[PBE] LiAgAl₂S₄ in I4̄, no. 82: magnetic moment per atom = 0.00 μ_B/atom
[r2SCAN+rVV10] barium hexafluoronickelate(IV) in R3̄m, no. 166: magnetic moment per atom = 0.00 μ_B/atom
[r²SCAN] HgPd₂F₆ in R3, no. 146: D_calc = 6.22 g/cc, formation energy with respect to competing phases = 71 meV per atom, crystal binding energy relative to isolated atoms = 2.96 eV atom⁻¹
[PBE] LiOsO₄ in I4̄, no. 82: volume per atom = 25.6 Å^3/atom
[r²SCAN] FeCo₂B in Pnma, no. 62: magnetic moment per atom = 1.39 μ_B/atom
[r²SCAN] PuAsSe in P4/nmm, no. 129: formation enthalpy = -1.48 eV atom⁻¹
[PBE] LaBi(BO₃)₂ in Pc, no. 7: volume per atom = 12.7 Å^3/atom
[r²SCAN] BiPt3Se5 in R3: D_calc = 9.90 g/cc, formation energy with respect to competing phases = 36 meV per atom, crystal binding energy relative to isolated atoms = 3.95 eV atom⁻¹, DOS(E_F) = 0.30 per eV per atom